{"formula": "4H-S₂Sn", "case": "+3.6% shear strain between [0001] and [1-100]", "xc": "r²SCAN+D3(BJ)", "energy relative to the unstrained cell [meV/atom]": 0.861, "shear stress [GPa]": 0.321}